Calculated properties

Within Hartree-Fock, Pb substituting for In in InO in I4/mmm (10% Pb) is found to have a net spin magnetic moment per cell of 1 Bohr magnetons and a largest atomic spin magnetic moment of 0.157 Bohr magnetons.
Within hybrid DFT (HSE06), the (100) surface of IrCoNi2Al4 in I4mm (10.0 Å film) is found to have a calculated band-gap energy of 0.00 eV.